First-principles data

DFT-r2SCAN predicts that monoclinic CaNa₂SSiTe₃ in Cm has a mean distance from the Na site to its 4 nearest neighbours of 3.191 Å. DFT-PBEsol predicts that cubic HgTl in Pm3̄m (remark: doubtful) has a mean Grüneisen parameter at 300 K of 2.571. DFT-PBEsol predicts that tetragonal CuInSn in P4/nmm (remark: without LO-TO splitting) has a highest zone-center phonon of 169 cm⁻¹. DFT-HSE06 predicts that tetragonal La₂Mn₂O₃S₂ in I4/mmm has a calculated smallest direct gap of 3.086 eV and a largest spin moment on one atom of 4.206 μB. DD-RSH-CAM predicts that HfSe2 in P21/c has a calculated band gap of 1.20 eV. When HfSe2 (CdI2 type, P-3m1) is measured, the band gap is 1.13 eV (indirect, optical absorption). DFT-HSE06 gives Ir4NiPd3Si4 in I-42m a density of states within about 0.4 eV of the Fermi level of 0.443 states/eV per atom. vdW-DF2 predicts that orthorhombic CSiTi₂ in Imm2 has a volume of 13.0 Å³ per atom. DFT (LDA) predicts that triclinic CuSe₆Y₃ in P1̄ has a formation energy of -1.39 eV per atom.